DFT results

r²SCAN run on CsLiMnTe2 (I-4m2, No. 119), -1.6% equibiaxial strain in (001) (remark: not the ground state) finished: maximum local spin moment = 4.540 Bohr magnetons, total energy per atom referenced to zero strain = 2.333 meV/atom, average in-plane normal stress (+ tensile, − compressive) = -0.718 GPa
r²SCAN run on Na4BeAs2 (R-3m, No. 166) (remark: doubtful) finished: mean clamped-ion dielectric constant = 5.013, zero-frequency electronic refractive index (directional average) = 2.239
HISS run on Ca4MgS5 (Immm, No. 71) finished: calculated band gap = 4.02 eV
r²SCAN+D3(BJ) run on InBiSb2Se2Te4 (Pm, No. 6) finished: theoretical density = 6.666 g/cm^3, mean NN distance = 2.916 Å, lattice parameter a = 7.316 Å, b lattice parameter = 4.213 Å, c lattice constant = 10.27 Å, lattice parameter β (conventional cell) = 103.5 deg